monoclinic Rb2Rh2USe6 (C2/m)
functional: r2SCAN+rVV10
heat of formation: -1.1 eV/atom

tetragonal Sr11Os4O24 (I41/a)
functional: r2SCAN meta-GGA
closest Os–O contact distance: 1.85 Å
closest Sr–O contact distance: 2.37 Å

rhombohedral SrCa2Pt9 (R-3m)
functional: r2SCAN meta-GGA
K0: 161 GPa

triclinic Ca2Fe3O8 (P-1)
functional: r2SCAN+U
average partial charge on calcium by Bader partitioning: 1.63 e
average partial charge on iron by Bader partitioning: 1.95 e
average partial charge on oxygen by Bader partitioning: -1.14 e

Cs2CaCl3F (Immm)
functional: r2SCAN+rVV10
heat of formation: -2.8 eV/atom

triclinic Cu5Cr2O10 (P-1)
functional: r2SCAN+U
theoretical band gap of the insulating spin channel: 1.22 eV

monoclinic Sr2Ni5B4 (C2/m)
functional: r2SCAN meta-GGA
C11: 250 GPa
C12: 81.5 GPa
C13: 79.1 GPa
C22: 213 GPa
C23: 72.1 GPa
C33: 214 GPa

monoclinic ordered Rb1.5Na0.5IrO4 (C2/m)
functional: r2SCAN meta-GGA
cohesive energy with SOC: 3.95 eV/atom

tetragonal Ca2Pt4Ga3As (P-4m2)
functional: r2SCAN meta-GGA
modulus of elasticity in shear: 31.0 GPa
Young's modulus: 85.5 GPa
Poisson ratio (ν): 0.38
density: 10.2 g/cm3
incompressibility K: 117 GPa
universal anisotropy index (5G_V/GR + KV/KR − 6): 0.59

WCr5 (Cmmm)
functional: r2SCAN meta-GGA
heat of formation: 0.1 eV/atom

orthorhombic SrCaCuO3 (Imm2)
functional: r2SCAN meta-GGA
effective mass of electrons: 1.80 m₀

Fe3(PO4)2(OH)2 (P21/c)
functional: r2SCAN+U shifted to the HSE06 gap
theoretical blueshift of the absorption onset from the bandgap: 0.01 eV
direct absorption onset at α = 10 μm⁻¹: 1.83 eV
direct absorption coefficient at 589 nm: 0.56 per μm
limiting efficiency of a 0.5-micrometre-thick solar cell based on the direct absorption spectrum: 13.0 %